HSE06 hybrid DFT predicts that an O vacancy (charge +1; the missing O was bonded to 2 In and 2 Ga; nearest metals Ga at 1.8 Å, In at 2.5 Å, Ga at 2.6 Å, In at 2.8 Å and Ga at 3.4 Å) in amorphous indium-gallium oxide (2:1 In:Ga) (remark: not checked against measurements; a learned potential made the glass; it may ionize in a larger cell) has an energy relative to the mean of the two neighbouring charge states (positive if this form is never stable) of 1.91 eV.